{"compound": "NiIn2SnO6", "space_group": "P-6m2, hexagonal", "method": "optB88-vdW", "heat of formation [eV atom⁻¹]": -1.45}
{"compound": "Si3GeO8", "space_group": "C2/m", "method": "MS2", "remark": "doubtful: it includes the strain energy of another functional's geometry", "heat of formation [eV atom⁻¹]": -2.55}
{"compound": "Sn2SiC", "space_group": "Cm", "method": "r2SCAN", "heat of formation [eV atom⁻¹]": 0.40}
{"compound": "Ga2B2N3As", "space_group": "Pmm2, orthorhombic", "method": "rev-vdW-DF2", "heat of formation [eV atom⁻¹]": 0.01}
{"compound": "RbAgF3", "space_group": "Pm-3m", "system": "started as I4/mcm", "method": "PBE", "heat of formation [eV atom⁻¹]": -1.97}
{"compound": "IrCo2Ni", "space_group": "Pmm2, orthorhombic", "method": "PET-OMat-S (machine-learned potential)", "heat of formation [eV atom⁻¹]": 0.02}
{"compound": "TiRu2Cu", "space_group": "P4/mmm, tetragonal", "method": "PBE", "remark": "doubtful: it includes the strain energy of another functional's geometry", "heat of formation [eV atom⁻¹]": -0.12}
{"compound": "Cu3AsSe3", "space_group": "R3c, rhombohedral", "method": "SevenNet-l3i5+D3(BJ) (machine-learned potential)", "heat of formation [eV atom⁻¹]": -0.03, "observed": "Cu3AsSe3 (phase not stated): formation enthalpy = -151.5 kJ/mol (298 K, EMF)"}
{"compound": "KCaWNbO6", "space_group": "F-43m, cubic", "method": "r2SCAN", "heat of formation [eV atom⁻¹]": -2.71}
{"compound": "Pb2HfRuO6", "space_group": "I4/m, tetragonal", "method": "PBE", "remark": "doubtful: it includes the strain energy of another functional's geometry", "heat of formation [eV atom⁻¹]": -1.79}
{"compound": "Ru6GeSi2", "space_group": "P-62m", "method": "PBE", "heat of formation [eV atom⁻¹]": -0.17}
{"compound": "Ta2S5", "space_group": "Pbam, orthorhombic", "method": "WC", "remark": "doubtful: it includes the strain energy of another functional's geometry", "heat of formation [eV atom⁻¹]": -0.66}